monoclinic VSc4C4 (space group No. 12) by r²SCAN (remark: the magnetic order is undecided) -> largest atom-resolved magnetic moment 0.07 μB, saturation magnetization 0.09 T, modulus of the electron spin polarization P(E_F) 8 %